Calculated properties

## Pd5ZnSe(001) surface (P4/mmm, No. 123), terminated by half a plane of Se over 2 Pd
r2SCAN results
scalar surface stress ½ Tr f (positive if tensile): 1.6 N/m